Computed values

Compound & System & Theory & Remark & Result \\
\hline
an isolated pair of neutral Mg and Hg atoms & lowest electronic state found, relative to the separate atoms & scalar-relativistic r2SCAN & not checked against measurements & interaction energy (0.25 Å apart) 9082.9 eV; interaction energy (0.3 Å apart) 5829.0 eV; interaction energy (0.35 Å apart) 3932.9 eV; interaction energy (0.4 Å apart) 2753.2 eV; interaction energy (0.45 Å apart) 1972.0 eV; interaction energy (0.5 Å apart) 1436.0 eV \\
Ta(CH$_3$CH(CH$_2$)CH$_3$)(CH$_3$)$_3$Cl(ad) → Ta(CH$_3$C(CH$_2$)CH$_3$)(CH$_3$)$_3$Cl(ad) + H(ad) (Al$_3$Ta(110) slab, Al termination) & - & r2SCAN+rVV10//rev-vdW-DF2 & this method puts whole depositions too far uphill & reaction energy (each species adsorbed separately) 0.83 eV \\
excess oxygen atom in a-Ru$_{37}$Ta$_{37}$N$_{26}$ & in one cell, at the most stable site, with nearby atoms Ta 1.98, Ta 2.03, Ta 2.03, Ru 2.13 Å away, without zero-point energy & PBEsol on rescaled r2SCAN geometries & not checked against measurements; a learned potential made the glass & solution energy at the most stable site (per atom, from triplet O2 gas) -3.00 eV \\
α-cristobalite SiO2(101) with 4.9 single silanols per nm² & Si atom (in H2ISi; bonded to 2 H and I, and to O of the surface) of the adsorbed product of the step O-H* + SiH2I2 → O-SiH2I* + HI, coverage 0.61 per nm² & r2SCAN+rVV10 & the product may have lower forms & bond length Si-H 1.47 Å; bond length Si-I 2.47 Å; bond length Si-O (to the surface) 1.61 Å; height above the adsorbate-free surface's top heavy atom 1.4 Å \\